* monoclinic SnPtTe₄ (#10), +2.4% uniaxial strain along [010], other dimensions held: LAK theoretical VBM–CBM gap 0.00 eV
* WIr3O8 (R-3), +1.2% biaxial strain in the (0001) plane: DFT (PBEsol) ε⊥ (normal to the (0001) plane) -1.374 %